Calculated properties

crystal, symmetry, case, method, quadrupole coupling eQVzz/h of ²⁵Mg [MHz], net spin on the atom (in its Voronoi cell) [electrons], net s spin on the atom (in its PAW sphere) [electrons], net p spin on the atom (in its PAW sphere) [electrons]
cubic MgO, Fm-3m, "Fe-on-Mg substitution, charge 0, spin 2, about C2h symmetry, nucleus: Mg with 6 O at 2.09 to 2.10 Å, 4.22 Å from the atom with the most spin, mean of 2 alike", HSE06 hybrid DFT, -0.20, 0.004, 0.001, 0.001